Calculated properties

We ran PBEsol ΔSCF on r2SCAN+rVV10 geometries on a surface N atom (bonded to 3 Si; 2.0 Å below the adsorbate-free surface's top heavy atom; N-Si 1.74 to 1.77 Å) beside reacted HfCl4 (split into Cl2Hf (on N and Si) and 2 × Cl (on Si)) on bare β-Si3N4(10-10) (coverage 0.76 per nm²) (remark: its lab check passed, but had no case like this; other products may be lower) and found that its N 1s core-electron binding energy (CEBE) from the adsorbate-free substrate's vacuum level on a scale anchored to one measured line is 402.85 eV and its N 1s core-level shift with respect to the substrate line is -0.81 eV.